{"formula": "ordered TiPtGe0.6Si0.4", "sg": "R3m, No. 160", "case": "Au substitutional on Pt (Au_Pt) (site 2 of 5), 20% Au", "xc": "TASK", "net spin magnetic moment per cell [μ_B]": 1, "maximum local spin moment [μ_B]": 0.935}